First-principles data

Q: What does rev-vdW-DF2 give for the reaction Ru(CH2CHCHCH2)(PhEt)* + O* → Ru(CH2CHCHCH)(PhEt)* + OH* on Ru(0001) (PhEt: ethylbenzene)?
A: The C–H distance in the transition state, breaking bond is 1.36 Å, the TS H···O distance (bond formation) is 1.35 Å, the rigid-slab imaginary frequency at the first-order saddle point, given as a positive number is 1405 cm⁻¹, the Bader charge on the adsorbate in the transition state (net) is -1.31 e and the E_ZPE(TS) − E_ZPE(IS) is -0.25 eV.